Simulation summary

We ran rev-vdW-DF2//r²SCAN+rVV10 on the reaction O-H* + Hf(NMe2)4 → O-Hf(NMe2)3* + HNMe2 (Hf(NMe2)4 = tetrakis(dimethylamido)hafnium) at a full inhibitor layer of (dimethylamino)dimethyl(3,3,3-trifluoropropyl)silane (bound by SiMe2(C2H4CF3)(NMe2) + H* → SiC5H10F3* + C2H7N; 1.7 per nm²) on amorphous HfO2 with 6.7 OH per 100 Å² of surface (simulation cell cross-section 1.19 nm²) (remark: not checked against measurements; a surface atom is drawn up, over an unknown barrier; one patch of a glass that a learned potential made; the top may be a constrained point on the way into the layer) and found that its transition-state energy relative to the separated reactants is 0.33 eV and its shift of the transition-state energy by the inhibitor, inhibited less uninhibited surface, each at its best site is 1.99 eV.